First-principles data

According to MACE-MPA-0 (machine-learned potential), Mo3Rh2Co in P-6m2 has a C44 of 81.63 GPa, a ν (Hill average) of 0.340, a longitudinal acoustic velocity (polycrystalline average) of 5.979 km s⁻¹, a polycrystalline transverse sound velocity of 2.945 km s⁻¹ and an elastic Debye temperature θD of 405.7 K. According to MACE-MPA-0 (machine-learned potential), YRu2GeSi in I4mm has a C44 of 50.03 GPa, a ν (Hill average) of 0.283, a longitudinal acoustic velocity (polycrystalline average) of 5.318 km s⁻¹, a polycrystalline transverse sound velocity of 2.928 km s⁻¹ and an elastic Debye temperature θD of 373.4 K. At the PET-OMat-S (machine-learned potential) level, MoNi2Al3 in P4/mmm shows a C44 of 118.1 GPa, a ν (Hill average) of 0.323, a longitudinal acoustic velocity (polycrystalline average) of 6.457 km s⁻¹, a polycrystalline transverse sound velocity of 3.303 km s⁻¹ and an elastic Debye temperature θD of 467.5 K. At the PET-OMat-S (machine-learned potential) level, MgZn2S2Se in P3m1 shows a C44 of 19.77 GPa, a ν (Hill average) of 0.315, a longitudinal acoustic velocity (polycrystalline average) of 4.979 km s⁻¹, a polycrystalline transverse sound velocity of 2.586 km s⁻¹ and an elastic Debye temperature θD of 306.1 K. According to rev-vdW-DF2, SnZnTe2 in R3m has a C44 of 7.24 GPa and a ν (Hill average) of 0.271. According to SevenNet-0 (machine-learned potential), ZrNiCdAl in P-6m2 has a C44 of 30.81 GPa, a ν (Hill average) of 0.392, a longitudinal acoustic velocity (polycrystalline average) of 4.337 km s⁻¹, a polycrystalline transverse sound velocity of 1.828 km s⁻¹ and an elastic Debye temperature θD of 236.1 K. At the PET-MAD-S 1.6 (machine-learned potential) level, Mg2Sc2Au2AgZn in P-4m2 shows a C44 of 45.34 GPa, a ν (Hill average) of 0.340, a longitudinal acoustic velocity (polycrystalline average) of 3.823 km s⁻¹, a polycrystalline transverse sound velocity of 1.884 km s⁻¹ and an elastic Debye temperature θD of 238.3 K. At the hybrid DFT (HSE06) level, PtPb2 in Fm-3m shows a C44 of 12.62 GPa, a ν (Hill average) of 0.394, a longitudinal acoustic velocity (polycrystalline average) of 2.798 km s⁻¹, a polycrystalline transverse sound velocity of 1.169 km s⁻¹ and an elastic Debye temperature θD of 133.8 K. At the PET-OMat-S (machine-learned potential) level, YSc2S3 in P-3m1 shows a C44 of 68.46 GPa, a ν (Hill average) of 0.325, a longitudinal acoustic velocity (polycrystalline average) of 6.035 km s⁻¹, a polycrystalline transverse sound velocity of 3.073 km s⁻¹ and an elastic Debye temperature θD of 384.9 K. At the DFT-PBEsol level, Ga2GeTe in I-42d shows a C44 of 38.10 GPa, a largest normal-mode wavenumber at the simulation cell's Brillouin-zone center of 286.8 cm⁻¹, a ν (Hill average) of 0.255, a longitudinal acoustic velocity (polycrystalline average) of 4.135 km s⁻¹, a polycrystalline transverse sound velocity of 2.372 km s⁻¹ and an elastic Debye temperature θD of 263.9 K. At the DFT-PBEsol level, NbNiCo4 in F-43m shows a C44 of 99.05 GPa, a maximum local spin moment of 0.997 μB, a ν (Hill average) of 0.313, a longitudinal acoustic velocity (polycrystalline average) of 6.158 km s⁻¹, a polycrystalline transverse sound velocity of 3.212 km s⁻¹ and an elastic Debye temperature θD of 474.4 K. At the Stillinger-Weber (force field) level, Cd2Zn3S4Se in R3m shows a C44 of 31.37 GPa, a ν (Hill average) of 0.298, a longitudinal acoustic velocity (polycrystalline average) of 5.203 km s⁻¹, a polycrystalline transverse sound velocity of 2.791 km s⁻¹ and an elastic Debye temperature θD of 329.8 K. At the DFT (r2SCAN) level, Pt3Ni2Ag in P4/mmm (remark: doubtful) shows a C44 of 85.31 GPa, a ν (Hill average) of 0.340, a longitudinal acoustic velocity (polycrystalline average) of 4.347 km s⁻¹, a polycrystalline transverse sound velocity of 2.140 km s⁻¹ and an elastic Debye temperature θD of 295.7 K. At the PET-MAD-S 1.6 (machine-learned potential) level, CsZnTlF4 in I4mm shows a C44 of 2.25 GPa and a ν (Hill average) of 0.374. According to MACE-MPA-0 (machine-learned potential), Ti2VIr2CuGa2 in P-4m2 has a C44 of 101.8 GPa, a ν (Hill average) of 0.330, a longitudinal acoustic velocity (polycrystalline average) of 5.178 km s⁻¹, a polycrystalline transverse sound velocity of 2.608 km s⁻¹ and an elastic Debye temperature θD of 358.5 K. According to PET-OMat-S (machine-learned potential), Nb3IrNi2 in P4/mmm has a C44 of 98.55 GPa, a ν (Hill average) of 0.358, a longitudinal acoustic velocity (polycrystalline average) of 5.110 km s⁻¹, a polycrystalline transverse sound velocity of 2.401 km s⁻¹ and an elastic Debye temperature θD of 325.9 K. At the PET-OMat-S (machine-learned potential) level, Cu2Ag2Zn in I4/mmm shows a C44 of 55.70 GPa, a ν (Hill average) of 0.395, a longitudinal acoustic velocity (polycrystalline average) of 3.861 km s⁻¹, a polycrystalline transverse sound velocity of 1.608 km s⁻¹ and an elastic Debye temperature θD of 221.3 K. At the SevenNet-0 (machine-learned potential) level, BaGe2Sn3 in P6/mmm shows a C44 of 8.55 GPa, a ν (Hill average) of 0.402, a longitudinal acoustic velocity (polycrystalline average) of 2.910 km s⁻¹, a polycrystalline transverse sound velocity of 1.178 km s⁻¹ and an elastic Debye temperature θD of 129.3 K. At the MACE-MPA-0 (machine-learned potential) level, EuIrGe2 in R-3m shows a C44 of 47.33 GPa, a ν (Hill average) of 0.327, a longitudinal acoustic velocity (polycrystalline average) of 3.377 km s⁻¹, a polycrystalline transverse sound velocity of 1.711 km s⁻¹ and an elastic Debye temperature θD of 208.1 K. According to PET-OMAD-S (machine-learned potential), HfZrW2Ge2 in I4mm has a C44 of 63.74 GPa and a ν (Hill average) of 0.361. At the PET-MAD-S 1.6 (machine-learned potential) level, NaCaBN2 in I-4m2 shows a C44 of 1.29 GPa and a ν (Hill average) of 0.424. According to PET-MAD-S 1.6 (machine-learned potential), Ti2NbCu6 in P6/mmm has a C44 of 17.60 GPa, a ν (Hill average) of 0.353, a longitudinal acoustic velocity (polycrystalline average) of 4.883 km s⁻¹, a polycrystalline transverse sound velocity of 2.330 km s⁻¹ and an elastic Debye temperature θD of 329.7 K. At the PET-MAD-S 1.6+D3(BJ) (machine-learned potential) level, HfTiSi2C4 in P3m1 (remark: doubtful: the cell is unstable against strain in DFT) shows a C44 of 34.40 GPa, a ν (Hill average) of 0.321, a longitudinal acoustic velocity (polycrystalline average) of 6.949 km s⁻¹, a polycrystalline transverse sound velocity of 3.569 km s⁻¹ and an elastic Debye temperature θD of 516.1 K. According to PET-OMat-S (machine-learned potential), La2AlCd in P4/mmm has a C44 of 35.74 GPa, a ν (Hill average) of 0.268, a longitudinal acoustic velocity (polycrystalline average) of 3.632 km s⁻¹, a polycrystalline transverse sound velocity of 2.045 km s⁻¹ and an elastic Debye temperature θD of 220.6 K. According to PET-MAD-S 1.6 (machine-learned potential), Ag2CuAsSe4 in I-4 has a C44 of 18.79 GPa, a ν (Hill average) of 0.382, a longitudinal acoustic velocity (polycrystalline average) of 3.562 km s⁻¹, a polycrystalline transverse sound velocity of 1.556 km s⁻¹ and an elastic Debye temperature θD of 180.4 K. According to PET-OMAD-S (machine-learned potential), Pb3CdS2Se2 in R3m has a C44 of 30.80 GPa, a ν (Hill average) of 0.339, a longitudinal acoustic velocity (polycrystalline average) of 3.239 km s⁻¹, a polycrystalline transverse sound velocity of 1.597 km s⁻¹ and an elastic Debye temperature θD of 181.6 K. At the hybrid DFT (HSE06) level, Fe3MgSn2 in P6/mmm (remark: doubtful) shows a C44 of 30.36 GPa, a ν (Hill average) of 0.244, a longitudinal acoustic velocity (polycrystalline average) of 4.565 km s⁻¹, a polycrystalline transverse sound velocity of 2.655 km s⁻¹ and an elastic Debye temperature θD of 328.3 K. According to PET-OMat-S (machine-learned potential), RbNaZn2P2 in P-3m1 has a C44 of 15.60 GPa, a ν (Hill average) of 0.222, a longitudinal acoustic velocity (polycrystalline average) of 4.615 km s⁻¹, a polycrystalline transverse sound velocity of 2.759 km s⁻¹ and an elastic Debye temperature θD of 316.6 K. According to DFT-PBEsol, KLi2Sb in Fm-3m has a C44 of 11.83 GPa, a ν (Hill average) of 0.250, a longitudinal acoustic velocity (polycrystalline average) of 3.856 km s⁻¹, a polycrystalline transverse sound velocity of 2.225 km s⁻¹ and an elastic Debye temperature θD of 260.0 K. At the DFT-PBEsol level, In2Al5As5Bi2 in R3m shows a C44 of 24.26 GPa, a ν (Hill average) of 0.290, a longitudinal acoustic velocity (polycrystalline average) of 4.267 km s⁻¹, a polycrystalline transverse sound velocity of 2.321 km s⁻¹ and an elastic Debye temperature θD of 257.7 K. According to PBEsol+D3, In4P2BiSb in P-4m2 has a C44 of 23.92 GPa, a ν (Hill average) of 0.332, a longitudinal acoustic velocity (polycrystalline average) of 3.719 km s⁻¹, a polycrystalline transverse sound velocity of 1.865 km s⁻¹ and an elastic Debye temperature θD of 199.9 K. At the DFT-PBEsol level, AgAuZnGeTe4 in I-4 shows a C44 of 25.20 GPa, a ν (Hill average) of 0.341, a longitudinal acoustic velocity (polycrystalline average) of 3.374 km s⁻¹, a polycrystalline transverse sound velocity of 1.658 km s⁻¹ and an elastic Debye temperature θD of 179.4 K.